DFT results

Formula  Symmetry  Theory  Result
MgIn₂Ga₆ intermetallic  P6/mmm, No. 191  r2SCAN  smallest gallium–gallium separation d_min 2.72 Å; smallest indium–indium separation d_min 2.91 Å; smallest magnesium–magnesium separation d_min 2.91 Å
actinium plutonium oxide (AcPuO₅)  Immm, No. 71  r2SCAN+U  nearest-neighbour Pu–O distance 1.86 Å; nearest-neighbour Ac–O distance 2.50 Å
Sc₂ZrAl₂ intermetallic  Cmcm, No. 63  r2SCAN  g(E_F) 0.27 per eV per atom
C₄H₁₂N₄O₇Zn  P1̄, No. 2  r2SCAN+rVV10  ΔE(VB1–VB2) 0.04 eV